{"formula": "BaZnC₂O₆", "sg": "R3̄, rhombohedral", "case": "valence-band holes", "xc": "HSE06 with spin–orbit coupling", "remark": "The holes are so heavy that they may hop rather than move in bands, which the calculation assumes", "Seebeck coefficient at 600 K and a carrier concentration of 1e+18 cm⁻³ [uV/K]": 887, "Seebeck coefficient at 600 K and a carrier concentration of 1e+19 cm⁻³ [uV/K]": 689, "Seebeck coefficient at 600 K and a carrier concentration of 1e+20 cm⁻³ [uV/K]": 490, "Seebeck coefficient at 600 K and a carrier concentration of 1e+21 cm⁻³ [uV/K]": 291}
{"formula": "Zr₃O₃N₂", "sg": "Cm, monoclinic", "case": "valence-band holes", "xc": "r2SCAN with spin–orbit coupling", "Seebeck coefficient at 600 K and a carrier concentration of 1e+18 cm⁻³ [uV/K]": 737, "Seebeck coefficient at 600 K and a carrier concentration of 1e+19 cm⁻³ [uV/K]": 539, "Seebeck coefficient at 600 K and a carrier concentration of 1e+20 cm⁻³ [uV/K]": 340, "Seebeck coefficient at 600 K and a carrier concentration of 1e+21 cm⁻³ [uV/K]": 140}
{"formula": "MgS₂O₇ (magnesium pyrosulfate)", "sg": "P1̄, triclinic", "case": "electrons in the conduction band", "xc": "r2SCAN with spin–orbit coupling", "Seebeck coefficient at 600 K and a carrier concentration of 1e+18 cm⁻³ [uV/K]": -525, "Seebeck coefficient at 600 K and a carrier concentration of 1e+19 cm⁻³ [uV/K]": -328, "Seebeck coefficient at 600 K and a carrier concentration of 1e+20 cm⁻³ [uV/K]": -148, "Seebeck coefficient at 600 K and a carrier concentration of 1e+21 cm⁻³ [uV/K]": -35}
{"formula": "Y6MoO12", "sg": "R-3", "case": "electrons", "xc": "r2SCAN with spin–orbit coupling", "remark": "The electrons are so heavy that they may hop rather than move in bands, which the calculation assumes", "Seebeck coefficient at 600 K and a carrier concentration of 1e+18 cm⁻³ [uV/K]": -776, "Seebeck coefficient at 600 K and a carrier concentration of 1e+19 cm⁻³ [uV/K]": -578, "Seebeck coefficient at 600 K and a carrier concentration of 1e+20 cm⁻³ [uV/K]": -379, "Seebeck coefficient at 600 K and a carrier concentration of 1e+21 cm⁻³ [uV/K]": -176}